Calculated properties

BaPdGaGe₂ [Fmm2, no. 42] was studied in DFT (PBEsol), where its volume equals 21.3 Å³/atom.